compound  space group  case  functional  remark  result
SrHgO2  -  (11-20) film, about 12 Å thick, with Zn for the outermost Hg  HSE06 hybrid DFT  -  theoretical smallest direct gap 3.908 eV
Hg4BeTe5(010) slab  Cm, no. 8  t_film = 6.7 Å  HSEsol  -  theoretical band gap 1.58 eV
Pb2SeO4F2  C2/c, no. 15  -  GGA-PBEsol  -  bulk modulus 66 GPa
CdGeN2(110) slab  I-42d, no. 122  t_film = 6.9 Å  r2SCAN meta-GGA  -  theoretical smallest direct gap 1.531 eV
Ga2RhSr6  P31m, no. 157  Pb-for-Ga substitution (PbGa), 1 out of 6  HSE06 hybrid DFT  -  density of states within about 0.4 eV of the Fermi level 0.537 states/eV per atom
Sn2Sc6O  -  (0001) film, thickness ≈ 10 Å, indices referred to the ordered cell, Y substituted for the outermost Sc  r2SCAN meta-GGA  -  density of states within about 0.2 eV of the Fermi level 1.129 states/eV per atom
Co5Ru7  P3m1, no. 156  Fe-for-Ru substitution (FeRu) (site 5 of 7), dopant: Fe, 14.3%  GGA-PBEsol  not the ground state; doubtful  density of states within about 0.4 eV of the Fermi level 1.126 states/eV per atom; spin polarisation near the Fermi level -8.11 %; net spin moment of the cell 5.457 μB; largest spin moment on one atom 1.430 μB
Cs4CrSe3S  Cm  -  r2SCAN meta-GGA  -  volume 40.0 Å³ per atom
NiYMg2(001) slab  Cmcm, no. 63  t_film = 12.3 Å  r2SCAN+rVV10  -  density of states within about 0.2 eV of the Fermi level 0.522 states/eV per atom
In6PAs5  R3, no. 146  O-for-As substitution (OAs) (site 2 of 3), 1 out of 20  HSE06 hybrid DFT  -  largest spin moment on one atom 0.038 μB
Co3CdN  Pm-3m  O substituting for N, 25% O  TASK  -  density of states within about 0.4 eV of the Fermi level 0.727 states/eV per atom; spin polarisation near the Fermi level -78.70 %; net spin moment of the cell 15.47 μB; largest spin moment on one atom 1.437 μB
Ga5CuTi4  P4/m, no. 83  -  PET-OMAD-S (machine-learned potential)  -  formation energy -0.45 eV per atom